First-principles data

NbSiC2 (P-4m2) / LDA / incompressibility: 206 GPa
Li2MgPb (Fm-3m) / PET-OMAD-S (machine-learned potential) / incompressibility: 29 GPa